Calculated properties

Within r²SCAN+rVV10, anatase TiO2 with 2 Sc for Ti and 2 Ta for Ti in 8 formula units (lowest arrangement found, stress-free, space group P-1) (remark: not checked against measurements) is found to have a mean bond length of Ti of 1.956 Å, a shortest bond of Ti of 1.860 Å, an effective coordination number of Ti of 5.9, a largest displacement of Ti from its ideal site of 0.13 Å, a mean bond length of Sc of 2.067 Å and a shortest bond of Sc of 2.031 Å.

Within r²SCAN+rVV10, an anatase cell of 8 TiO2 units with boron replacing 1 of the titanium atoms and 1 H in the interstices (lowest arrangement found, stress-free, space group P1) (remark: not checked against measurements) is found to have a mean bond length of Ti of 1.936 Å, an effective coordination number of Ti of 5.6, a mean bond length of B of 1.377 Å, an effective coordination number of B of 3, a mean bond length of H of 0.988 Å and an effective coordination number of H of 1.

Within r²SCAN+rVV10, a rutile TiO2/GeO2 (100) superlattice (1 and 1 cation planes in turn, stress-free, space group Cmmm) (remark: not checked against measurements) is found to have a mean bond length of Ti of 1.944 Å, a shortest bond of Ti of 1.929 Å, an effective coordination number of Ti of 6, a largest displacement of Ti from its ideal site of 0.00 Å, a mean bond length of Ge of 1.899 Å and a shortest bond of Ge of 1.894 Å.

Within r²SCAN+rVV10, rutile TiO2 with 1 Ti replaced by Sc and 1 interstitial lithium in a supercell of 8 formula units (lowest arrangement found, stress-free, space group P1) (remark: not checked against measurements) is found to have a mean bond length of Ti of 1.945 Å, a shortest bond of Ti of 1.812 Å, an effective coordination number of Ti of 5.6, a largest displacement of Ti from its ideal site of 0.28 Å, a mean bond length of Sc of 2.088 Å and a shortest bond of Sc of 2.060 Å.

α-PbO2-type TiO2 with 1 N and 1 F both substituting for O per 16 formula units (lowest arrangement found, stress-free, space group P1) was studied in r²SCAN+rVV10 (remark: not checked against measurements; the α-PbO2-type cell's phonons weren't tested), where its mean bond length of Ti equals 1.942 Å and its effective coordination number of Ti equals 5.5.

Within r²SCAN+rVV10, the anatase polymorph of TiO2 with 1 O-site vacancy and substitution of 2 Ti by Nd per 12 formula units (lowest arrangement found, stress-free, space group P1) (remark: not checked against measurements; the anatase cell is partly reconstructed) is found to have a mean bond length of Ti of 1.909 Å, an effective coordination number of Ti of 5.1, a mean bond length of Nd of 2.394 Å and an effective coordination number of Nd of 6.1.

Within r²SCAN+rVV10, rutile-structured TiO2 with Ti-site co-substitution of 1 Al and 1 V per 16-f.u. supercell (lowest arrangement found, stress-free, space group Cm) (remark: not checked against measurements) is found to have a mean bond length of Ti of 1.945 Å, a shortest bond of Ti of 1.844 Å, an effective coordination number of Ti of 5.8, a largest displacement of Ti from its ideal site of 0.16 Å, a mean bond length of V of 1.820 Å and a shortest bond of V of 1.731 Å.

Within r²SCAN+rVV10, the anatase polymorph of TiO2 with 1 O-site vacancy and substitution of 2 Ti by Al per 24 formula units (lowest arrangement found, stress-free, space group P2/m) (remark: not checked against measurements) is found to have a mean bond length of Ti of 1.938 Å, a shortest bond of Ti of 1.781 Å, an effective coordination number of Ti of 5.8, a largest displacement of Ti from its ideal site of 0.30 Å, a mean bond length of Al of 1.840 Å and a shortest bond of Al of 1.775 Å.

anatase TiO2 with 1 La for Ti and 1 interstitial H in 8 formula units (lowest arrangement found, stress-free, space group P1) was studied in r²SCAN+rVV10 (remark: not checked against measurements), where its mean bond length of Ti equals 1.940 Å, its effective coordination number of Ti equals 5.7, its mean bond length of La equals 2.354 Å, its effective coordination number of La equals 5.7, its mean bond length of H equals 0.977 Å and its effective coordination number of H equals 1.

Hf-doped anatase TiO2 (1 Hf replacing Ti per 8 f.u.) (stress-free, space group P-42m) was studied in r²SCAN+rVV10 (remark: not checked against measurements), where its mean bond length of Ti equals 1.949 Å, its shortest bond of Ti equals 1.900 Å, its effective coordination number of Ti equals 5.9, its largest displacement of Ti from its ideal site equals 0.07 Å, its mean bond length of Hf equals 2.047 Å and its shortest bond of Hf equals 2.026 Å.

Within r²SCAN+rVV10, the anatase polymorph of TiO2 with 1 O-site vacancy and substitution of 2 Ti by Ga per 16 formula units (lowest arrangement found, stress-free, space group P2/m) (remark: not checked against measurements) is found to have a mean bond length of Ti of 1.935 Å, an effective coordination number of Ti of 5.8, a mean bond length of Ga of 1.919 Å and an effective coordination number of Ga of 5.

brookite TiO2 (stress-free, space group Pbca) was studied in r²SCAN+rVV10 (remark: not checked against measurements; the brookite cell's phonons weren't tested), where its mean bond length of Ti equals 1.943 Å and its effective coordination number of Ti equals 5.8.

Within r²SCAN+rVV10, anatase-phase TiO2 in which 1 In and 1 Ta replace Ti atoms in a cell of 8 formula units (lowest arrangement found, stress-free, space group P-42m) (remark: not checked against measurements; its symmetry isn't settled) is found to have a mean bond length of Ti of 1.955 Å, a shortest bond of Ti of 1.921 Å, an effective coordination number of Ti of 6, a largest displacement of Ti from its ideal site of 0.12 Å, a mean bond length of In of 2.097 Å and a shortest bond of In of 2.060 Å.

anatase TiO2 with 2 N for O and 1 O vacancy in 8 formula units (lowest arrangement found, stress-free, space group C2/m) was studied in r²SCAN+rVV10 (remark: not checked against measurements), where its mean bond length of Ti equals 1.926 Å and its effective coordination number of Ti equals 5.3.

Within r²SCAN+rVV10, r-TiO2 (rutile phase) ((101) film clamped to the lattice of MoO2, space group P1) (remark: not checked against measurements) is found to have a mean bond length of Ti of 1.951 Å, a shortest bond of Ti of 1.852 Å, an effective coordination number of Ti of 5.4, a largest displacement of Ti from its ideal site of 0.18 Å and a largest displacement of O from its ideal site of 0.08 Å.

rutile TiO2 with 2 La_Ti and 1 V_O per 12-f.u. cell (lowest arrangement found, stress-free, space group P1) was studied in r²SCAN+rVV10 (remark: not checked against measurements; the rutile cell is probably only metastable; the rutile cell is partly reconstructed; the rutile cell can't hold a distortion that may lower it), where its mean bond length of Ti equals 1.912 Å, its shortest bond of Ti equals 1.743 Å, its effective coordination number of Ti equals 5, its largest displacement of Ti from its ideal site equals 0.98 Å, its mean bond length of La equals 2.461 Å and its shortest bond of La equals 2.287 Å.